With PBE+D3(BJ), we obtain for neutral Br_Cl in LiBiCl2Br2 (space group Cmmm) (24-site supercell) a mean radial shift ⟨Δr⟩ of the defect's first neighbours (negative if inward) of 0.132 angstrom and a greatest distance moved by any host atom of 0.156 angstrom.
Calculations on neutral Vac_Si in Sn2Ge5Si (space group R3m) (32-site supercell) with DFT-r2SCAN yield a mean radial shift ⟨Δr⟩ of the defect's first neighbours (negative if inward) of -0.470 angstrom and a greatest distance moved by any host atom of 1.874 angstrom.
With DFT-PBE, we obtain for neutral Vac_Al (next to 6 Al and 6 Cu) in AlCu (space group P-1) (30-site supercell) a mean radial shift ⟨Δr⟩ of the defect's first neighbours (negative if inward) of -0.057 angstrom and a greatest distance moved by any host atom of 0.154 angstrom.
With DFT-PBEsol, we obtain for a neutral Cd vacancy in CdMnS2 (space group R3m) (28-atom cell) a mean radial shift ⟨Δr⟩ of the defect's first neighbours (negative if inward) of -0.115 angstrom and a greatest distance moved by any host atom of 0.197 angstrom.
With PBE+D3(BJ), we obtain for neutral Vac_S (site 2 of 4) in W3MoS8 (space group P-6m2) (48-site supercell) a mean radial shift ⟨Δr⟩ of the defect's first neighbours (negative if inward) of -0.046 angstrom and a greatest distance moved by any host atom of 0.052 angstrom.
Calculations on neutral Vac_Sb in Cu4SbAs (space group P4mm) (24-site supercell) with DFT-PBEsol yield a mean radial shift ⟨Δr⟩ of the defect's first neighbours (negative if inward) of -0.070 angstrom and a greatest distance moved by any host atom of 0.112 angstrom.
Calculations on neutral Ta_Nb in TaNb2VO10 (space group P-4) (28-site supercell) with DFT-PBEsol yield a mean radial shift ⟨Δr⟩ of the defect's first neighbours (negative if inward) of 0.002 angstrom and a greatest distance moved by any host atom of 0.016 angstrom.
Calculations on a neutral Cs vacancy (site 1 of 3) in Cs5RbCl6 (space group P-3m1) (36-atom cell) with DFT-PBEsol yield a mean radial shift ⟨Δr⟩ of the defect's first neighbours (negative if inward) of 0.196 angstrom and a greatest distance moved by any host atom of 0.196 angstrom.